We ran PBEsol on HSE06 geometries on an interstitial H atom in Si (elemental silicon) (charge 0, spin 1/2, about D3d symmetry, nucleus: Si with 4 Si at 2.36 Å, 6.68 Å from the atom with the most spin, mean of 6 alike) (remark: this charge is never the stable one; probably depends on the cell's size; rough, as it's sensitive to the k-mesh; the isotropic part lacks core polarization) and found that its isotropic part of the ²⁹Si hyperfine tensor is -9.29 MHz and its axial component b of the ²⁹Si hyperfine tensor (A∥ = a + 2b) is -0.02 MHz.